Task: estimate the r2SCAN result for ordered In0.3Ga0.3Al0.4P0.6Sb0.4 (Cm).
Answer: volume 25.3 Å3/atom

Task: estimate the PBEsol result for LaAg2Zn (R-3m).
Answer: volume 21.8 Å3/atom

Task: estimate the PBEsol result for ordered Y2NBr1.5Cl1.5 (Cm).
Answer: volume 24.1 Å3/atom

Task: estimate the SevenNet-0 (machine-learned potential) result for Li2HgSiSe4 (I-42m).
Answer: volume 24.9 Å3/atom

Q: What does r2SCAN+D3(BJ)-ATM give for Sc4In2O (I4/mmm)?
A: The volume is 20.2 Å3/atom.

Task: estimate the PBEsol result for Ag2CdSnTe4 (Fmm2).
Answer: volume 32.8 Å3/atom

Q: What does r2SCAN+D3(BJ) give for MgSc2Br6 (C2/m)?
A: The volume is 26.4 Å3/atom.

Q: What does r2SCAN give for Ga5PNAs2Sb (Cm)?
A: The volume is 20.6 Å3/atom.